* CoSi₂(111) (bare, Si-Co-Si termination), Si atom (bonded to 2 H and 2 N, and to Co of the surface) of intact adsorbed SiH2(NEt2)2, adsorbed at an areal density of 0.91/nm²: RPBE ΔSCF on r²SCAN+rVV10 geometries (remark: not checked against measurements; partly dissociated, with a bond stretched by over 18%; at best metastable, as a reacted form is lower) core-level Si 2p3/2 binding-energy shift (relative to Si bonded to 2 H and 2 N in gaseous SiH2(NEt2)2, after adding the adsorbate-free surface's work function) -1.06 eV
* 2×1-reconstructed Si(100) slab with both atoms of every dimer singly Cl-terminated, intact adsorbed AlCl3, adsorbed at an areal density of 0.85/nm²: r²SCAN on r²SCAN+rVV10 geometries shift of the vacuum level by the adsorbate (relative to the adsorbate-free surface) 0.72 eV
* O₆Pb₂TiZr in R3m, #160, Crᵢ defect: r²SCAN with HSE06 band edges (remark: a lower state may be missing; less sure for a partly filled d or f shell; the host's gap is unsure) transition level above valence band (+5/+4) 0.56 eV, transition level below conduction band (+5/+4) 3.31 eV, transition level above valence band (+4/+3) 0.97 eV, transition level below conduction band (+4/+3) 2.91 eV, transition level above valence band (+3/+2) 1.94 eV, transition level below conduction band (+3/+2) 1.94 eV
* the reaction C2* → 2 C* on Al/Sc-terminated Al3Sc(111): r²SCAN+rVV10//rev-vdW-DF2 (remark: not checked against measurements; the surface itself rearranges; an adsorbed atom has sunk below the surface) reaction energy (each species adsorbed separately) -0.44 eV
* gas-phase reaction [V(CF3)4]2 → 2 V(CF3)4: ωB97M(2)//PBE0-D3(BJ) (remark: not checked against measurements; a ground state's spin is unsure) dissociation enthalpy at 298 K 38.9 kJ/mol
* an O vacancy near the interface of amorphous HfO2 on amorphous InGaZn4O7, 2.0 Å into the amorphous InGaZn4O7 from interface 2, at a site bonded to 1 Ga + 1 In + 2 Zn, Fermi level at the VBM of amorphous InGaZn4O7, against O2 molecules: HISS (remark: one site in one model; includes a wider rearrangement of the stack; not converged with the cell's size; not checked against measurements) formation energy (charge +1) 1.71 eV
* one Ga interstitial in carbon-doped oxide (SiCOH) with one in four bridges being CH₂, q = +1 e, averaged over the simulation cells: r²SCAN (remark: the glass is a bond-switching model) Bader charge of Ga (at the transition state of migration) 0.84 e, net spin moment (at the transition state of migration) 0 μB, distance from Ga to its nearest atom (at the transition state of migration) 2.28 Å, strain energy of the glass (at the transition state of migration) 0.51 eV
* W in Im3̄m, #229, Ta solute substituting for W at the screw dislocation with Burgers vector 1/2⟨111⟩, b = 1/2⟨111⟩, line direction ⟨111⟩, defect spacing of 8.2 Å along the line: PBEsol distance from Ta to its nearest atom (at the core) 2.74 Å, Löwdin charge of Ta (at the core) 0.07 e, distance of its best site from the core's centre 17.2 Å, excess Voronoi volume of its best site in the clean core 0.1 %